Simulation summary

According to HSE06-D3//r2SCAN+rVV10, CoCp2 adsorbed on amorphous SiO2 with 4.1 Si-CH3 per nm² (coverage 0.69 per nm², intact) (remark: not checked against measurements; one small patch, and a learned potential made the glass) has an adsorption energy, negative when adsorption is favourable of -0.58 eV.